Simulation summary

β-Si3N4 (P63/m), neutral N vacancy (site 2 of 2), 28-atom cell by r²SCAN (remark: doubtful) -> cell spin magnetic moment 0.499 Bohr magnetons, maximum local spin moment 0.079 Bohr magnetons
Ga2AlAs3 (#44), (100)-oriented surface, 4.0 Å thick by PBEsol -> EA 3.75 eV